According to r2SCAN+rVV10 with HSE06 band edges, the MoSSe/WS₂ vdW heterojunction (remark: this method failed a lab check: barrier for holes) has a hole barrier from the lower sheet into the upper of -0.243 eV. According to r2SCAN+rVV10 with HSE06 band edges, Mo0.75W0.25Te2 on WTeSe (remark: this method failed a lab check: barrier for holes) has a hole barrier from the lower sheet into the upper of -0.357 eV. At the r2SCAN+rVV10 with HSE06 band edges level, the MoTeSe/CdPSe₃ vdW heterojunction (remark: this method failed a lab check: barrier for holes) shows a hole barrier from the lower sheet into the upper of -0.492 eV. According to r2SCAN+rVV10 with HSE06 band edges, the TeO₂/GaS vdW heterojunction (remark: this method failed a lab check: barrier for holes) has a hole barrier from the lower sheet into the upper of -0.220 eV. According to r2SCAN+rVV10 with HSE06 band edges, PtTe2 on MoTe2 (remark: this method failed a lab check: barrier for holes) has a hole barrier from the lower sheet into the upper of -0.611 eV. According to r2SCAN+rVV10 with HSE06 band edges, GeSe on SnSb2Te4 (remark: this method failed a lab check: barrier for holes) has a hole barrier from the lower sheet into the upper of 0.010 eV. At the r2SCAN+rVV10 with HSE06 band edges level, the MoₓW₁₋ₓS₂ (x = 0.75)/HfSSe vdW heterojunction (remark: this method failed a lab check: barrier for holes) shows a hole barrier from the lower sheet into the upper of -0.036 eV. According to r2SCAN+rVV10 with HSE06 band edges, the ZrNBr/MoSe₂ vdW heterojunction (remark: this method failed a lab check: barrier for holes) has a hole barrier from the lower sheet into the upper of 1.396 eV. According to r2SCAN+rVV10 with HSE06 band edges, the GaS/WTe₂ vdW heterojunction (remark: this method failed a lab check: barrier for holes) has a hole barrier from the lower sheet into the upper of 2.102 eV. According to r2SCAN+rVV10 with HSE06 band edges, Mo0.25W0.75S2 on ZrSSe (remark: this method failed a lab check: barrier for holes) has a hole barrier from the lower sheet into the upper of -0.335 eV. At the r2SCAN+rVV10 with HSE06 band edges level, the MoTe₂/ZrS₃ vdW heterojunction (remark: this method failed a lab check: barrier for holes) shows a hole barrier from the lower sheet into the upper of -1.502 eV. According to r2SCAN+rVV10 with HSE06 band edges, the Cu₂WS₄/MoTe₂ vdW heterojunction (remark: this method failed a lab check: barrier for holes) has a hole barrier from the lower sheet into the upper of 1.203 eV. According to r2SCAN+rVV10 with HSE06 band edges, HfSeS on MoTe2 (remark: this method failed a lab check: barrier for holes) has a hole barrier from the lower sheet into the upper of 0.980 eV. According to r2SCAN+rVV10 with HSE06 band edges, the WSeS/PtTeS vdW heterojunction (remark: this method failed a lab check: barrier for holes) has a hole barrier from the lower sheet into the upper of -0.518 eV. At the r2SCAN+rVV10 with HSE06 band edges level, the MoSTe/PdSe₂ vdW heterojunction (remark: this method failed a lab check: barrier for holes) shows a hole barrier from the lower sheet into the upper of -1.111 eV. According to r2SCAN+rVV10 with HSE06 band edges, PtTeSe on PdSe2 (remark: this method failed a lab check: barrier for holes) has a hole barrier from the lower sheet into the upper of -0.418 eV. At the r2SCAN+rVV10 with HSE06 band edges level, the GaS/WSSe vdW heterojunction (remark: this method failed a lab check: barrier for holes) shows a hole barrier from the lower sheet into the upper of 1.590 eV. According to r2SCAN+rVV10 with HSE06 band edges, the PbI₂/Sb₂Te₃ vdW heterojunction (remark: this method failed a lab check: barrier for holes) has a hole barrier from the lower sheet into the upper of 1.639 eV. At the r2SCAN+rVV10 with HSE06 band edges level, PbI2 on GaSe (remark: this method failed a lab check: barrier for holes) shows a hole barrier from the lower sheet into the upper of 0.456 eV. According to r2SCAN+rVV10 with HSE06 band edges, SnS2 on phosphorene (remark: unreliable, as it has next to no gap; this method failed a lab check: barrier for holes) has a hole barrier from the lower sheet into the upper of 1.836 eV. At the r2SCAN+rVV10 with HSE06 band edges level, the Sb₂Te₃/MoₓW₁₋ₓSe₂ (x = 0.5) vdW heterojunction (remark: this method failed a lab check: barrier for holes) shows a hole barrier from the lower sheet into the upper of -0.284 eV. At the r2SCAN+rVV10 with HSE06 band edges level, the MoₓW₁₋ₓS₂ (x = 0.5)/PtSe₂ vdW heterojunction (remark: this method failed a lab check: barrier for holes) shows a hole barrier from the lower sheet into the upper of 0.168 eV. At the r2SCAN+rVV10 with HSE06 band edges level, the ZrNCl/MoSe₂ vdW heterojunction (remark: this method failed a lab check: barrier for holes) shows a hole barrier from the lower sheet into the upper of 1.789 eV. At the r2SCAN+rVV10 with HSE06 band edges level, the MoSeTe/PtSe₂ vdW heterojunction (remark: this method failed a lab check: barrier for holes) shows a hole barrier from the lower sheet into the upper of -0.700 eV. At the r2SCAN+rVV10 with HSE06 band edges level, HfS2 on MoO3 (remark: unreliable, as it has next to no gap; this method failed a lab check: barrier for holes) shows a hole barrier from the lower sheet into the upper of -2.485 eV. At the r2SCAN+rVV10 with HSE06 band edges level, the MoSe₂/MoSi₂N₄ vdW heterojunction (remark: this method failed a lab check: barrier for holes) shows a hole barrier from the lower sheet into the upper of -0.396 eV. According to r2SCAN+rVV10 with HSE06 band edges, the ZrSe₂/In2Se3-tet vdW heterojunction (remark: this method failed a lab check: barrier for holes) has a hole barrier from the lower sheet into the upper of 0.472 eV. At the r2SCAN+rVV10 with HSE06 band edges level, the PdS₂/HfSe₂ vdW heterojunction (remark: this method failed a lab check: barrier for holes) shows a hole barrier from the lower sheet into the upper of 0.341 eV. According to r2SCAN+rVV10 with HSE06 band edges, the SnSe/SnS vdW heterojunction (remark: this method failed a lab check: barrier for holes) has a hole barrier from the lower sheet into the upper of -0.414 eV. At the r2SCAN+rVV10 with HSE06 band edges level, the MoSi₂N₄/PtSe₂ vdW heterojunction (remark: this method failed a lab check: barrier for holes) shows a hole barrier from the lower sheet into the upper of 0.152 eV. According to r2SCAN+rVV10 with HSE06 band edges, Mo0.25W0.75S2 on SiH (remark: this method failed a lab check: barrier for holes) has a hole barrier from the lower sheet into the upper of 0.424 eV. At the r2SCAN+rVV10 with HSE06 band edges level, PdS2 on PtTeS (remark: this method failed a lab check: barrier for holes) shows a hole barrier from the lower sheet into the upper of -0.073 eV.